When tetragonal BaCsSb (space group P4/nmm, No. 129) is calculated with r2SCAN meta-GGA (remark: doubtful), the hole effective mass (harmonic mean over directions) is 0.993 m₀.